Crystal  Case  Method  Remark  Result
clean W(110) surface  reaction [C6H5N]H* + Al(iBu)3 → [C6H5N]Al(iBu)2* + isobutane (Al(iBu)3 = triisobutylaluminium) at a full inhibitor layer of aniline (bound by aniline → C6H6N* + ½ H2; 2.7 per nm²), surface cell area 1.48 nm², p = 10 Pa  transition-state theory on r2SCAN+rVV10  not checked against measurements; with estimated vibrations  Arrhenius activation energy at 250 °C, relative to the adsorbed state 1.13 eV; log10 of the pre-exponential factor for the reaction from the adsorbed state in s⁻¹ at 250 °C 13.1; log10 of the surface reaction rate constant relative to the adsorbed state, k in s⁻¹, T = 250 °C 2.2; log10 of the rate constant of the reverse reaction in s⁻¹ at 250 °C -2.4; Arrhenius activation energy for desorption of the gaseous product at 250 °C 0.66 eV; log10(ν_des / s⁻¹) of the gaseous product at 250 °C 16.3
(110)-oriented Mo with a (2×1) superstructure of O in threefold hollows (one O per two surface Mo atoms)  MoO2Cl2 adsorbed on a full inhibitor layer of aniline (bound by aniline → C6H6N* + ½ H2; 3.9 per nm²), less one molecule per cell,, surface cell area 1.82 nm², p = 10 Pa  transition-state theory on rev-vdW-DF2//r2SCAN+rVV10  not checked against measurements; with estimated vibrations  log10 θ_mol,eq (fractional, non-reactive) at 400 °C -2.2
bare Ru(0001) versus hydroxylated rutile SnO2(110), with 4.7 terminal OH and 4.7 bridging OH per nm²  initial uptake of RuO4 with no inhibitor, P_prec = 10 Pa  transition-state theory on optB88-vdW//r2SCAN+rVV10 (no better than guessing on published processes)  r2SCAN+rVV10 missed its lab check on sticking probabilities; first steps on ideal surfaces, not a film's selectivity; the limits are for a further step that takes 1 s or no time; this approach missed its lab check on selectivity; uptake on Ru(0001) may be too high  lower estimate of log10 of the relative uptake rate, Ru(0001) vs. SnO₂, at T = 150 °C 12.3; lower estimate of log10 of the relative uptake rate, Ru(0001) vs. SnO₂, at T = 250 °C 10.8; lower estimate of log10 of the relative uptake rate, Ru(0001) vs. SnO₂, at T = 350 °C 9.8; upper limit of log10(R_Ru(0001)/R_SnO₂) for uptake at 150 °C 24.9; upper limit of log10(R_Ru(0001)/R_SnO₂) for uptake at 250 °C 23.4; upper limit of log10(R_Ru(0001)/R_SnO₂) for uptake at 350 °C 22.3
distorted cubic TaN(100), bare  reaction Ru(acac)3 → C15H20O6Ru* + H* (by C-H scission, on the surface's metal atoms; Ru(acac)3 = tris(acetylacetonato)ruthenium), 1.54 nm² of surface per supercell  r2SCAN+rVV10  this method missed its lab check on barriers; a structure isn't fully relaxed; crowded by its periodic images; the ideal slab's distortion is peculiar to this cell  TS energy relative to separated reactants -6.19 eV
β-Si₃N₄(0001) functionalized with Si-H (6.0 nm⁻²) and NH (6.0 nm⁻²)  reaction N-H* + Hf(NMe2)4 → N-Hf(NMe2)3* + HNMe2 (Hf(NMe2)4 = tetrakis(dimethylamido)hafnium), 1.50 nm² of surface per supercell  HSE06-D3(BJ)//r2SCAN+rVV10  not checked against measurements  reaction energy between isolated reactants and isolated products -0.55 eV; overall energy change from isolated reactants to isolated products (with annealing of the surface) -0.86 eV
bare a-Al₂O₃  reaction Mo(PhEt)2 → Mo(PhEt)* + PhEt (Mo(PhEt)2 = bis(ethylbenzene)molybdenum), surface cell area 1.11 nm², p = 10 Pa  transition-state theory on rev-vdW-DF2//r2SCAN+rVV10  this method missed its lab check on sticking probabilities; a lower path may exist; from a constrained structure, not a true saddle; one patch of a glass that a learned potential made; with estimated vibrations  log10 of the reaction probability per surface collision at 250 °C -6.9
clean Cu(111) surface  bis(hexafluoroacetylacetonato)copper adsorbed on a full inhibitor layer of butanethiol (bound by BuSH → C4H9S* + ½ H2; 6.1 per nm²), surface cell area 1.48 nm², p = 10 Pa  transition-state theory on rev-vdW-DF2//r2SCAN+rVV10  not checked against measurements; with estimated vibrations  log10 θ_mol,eq (fractional, non-reactive) at 250 °C -5.5
clean TiN (100) facet  reaction Ru(tmm)(CO)3 → Ru(tmm)(CO)2* + CO* (Ru(tmm)(CO)3 = tricarbonyl(trimethylenemethane)ruthenium) at a full inhibitor layer of 1,3-dimethylimidazol-2-ylidene (bound by IMe → C5H7N2* + ½ H2; 3.4 per nm²), less one molecule per cell,, surface cell area 1.78 nm², p = 10 Pa  transition-state theory on rev-vdW-DF2//r2SCAN+rVV10  not checked against measurements; a higher saddle may lie on the way; an unconfirmed saddle; its electronic state is in doubt; with estimated vibrations  Arrhenius activation energy at 250 °C, relative to the adsorbed state 1.39 eV; log10 of the surface reaction rate constant relative to the adsorbed state, k in s⁻¹, T = 250 °C -2.1; log10 of the rate constant of the reverse reaction in s⁻¹ at 250 °C 2.0; log₁₀ of the forward reaction rate per surface site (s⁻¹) at 250 °C, back reaction ignored -11.3
methylated amorphous SiO2 (a model of SiOCH), with 2.8 Si-CH3 and 1.4 OH per nm², carrying the product of O-H* + Mo(cht)(CO)3 → O-Mo(CO)3(cht·H)*  reaction Mo(CO)3(cht·H)* + H2 → MoH(CO)3(cht·H)* + H* (with that H on an atom that held the fragment), 1.45 nm² of surface per supercell  r2SCAN+rVV10  one patch of a glass that a learned potential made; the precursor's own reaction is doubtful; the slab may have a lower form  Bader net atomic charge of the reacting O at the saddle point -1.48 e; Bader net atomic charge of the reacting Mo at the saddle point 1.50 e
amorphous HfO2 with 6.7 OH per nm²  reaction O-H* + HfCl4 → O-HfCl3* + HCl at a full inhibitor layer of methanethiol (bound by MeSH + OH* → CH3S* + H2O; 3.3 per nm²), 1.19 nm² cell, gas at 10 Pa  transition-state theory on HSE06-D3(BJ)//r2SCAN+rVV10  not checked against measurements; one patch of a glass that a learned potential made; with estimated vibrations  Arrhenius activation energy at 250 °C, relative to the adsorbed state 0.52 eV; log10 of the surface reaction rate constant relative to the adsorbed state, k in s⁻¹, T = 250 °C 8.1; log10 of the rate constant of the reverse reaction in s⁻¹ at 250 °C 6.1; Arrhenius activation energy for desorption of the gaseous product at 250 °C 0.39 eV; log10 k_des (k_des in s⁻¹) for the gaseous product at 250 °C 10.4; log10 of the reaction probability per surface collision at 250 °C 0.0
Cu2O(100) with 5.6 bridging OH per nm² (a model of copper's native oxide), carrying the product of O-H* + Ru(dmpd)2 → O-Ru(dmpd)* + Hdmpd  reaction Ru(dmpd)* + H2 → RuH* + Hdmpd, surface cell area 1.43 nm², p = 10 Pa  transition-state theory on optB88-vdW//r2SCAN+rVV10  not checked against measurements; a spin crossing wasn't calculated; the precursor's own reaction is doubtful; the reference surface relaxed to a lower form  log10 of the rate constant of the reverse reaction in s⁻¹ at 250 °C 11.5
clean Ru(0001) surface  bis(ethylcyclopentadienyl)ruthenium adsorbed on a full inhibitor layer of CF3C2H4SH (bound by CF3C2H4SH → C3H4SF3* + ½ H2; 5.7 per nm²), less one molecule per cell,, surface cell area 1.57 nm², p = 10 Pa  transition-state theory on optB88-vdW//r2SCAN+rVV10  not checked against measurements; the reference layer relaxed to a lower form; with estimated vibrations  log10 θ_mol,eq (fractional, non-reactive) at 250 °C -6.0